First-principles data

At the HSE level, the S_O defect (site 3 of 3) in Ca3Lu4O9 (space group R3, No. 146) (doped with 3.7% sulfur) shows a cell length a of 5.778 Å, a c of 24.76 Å, an avg. dopant–NN distance (3 neighbors) of 2.555 Å and a volume change per atom of 2.356 %.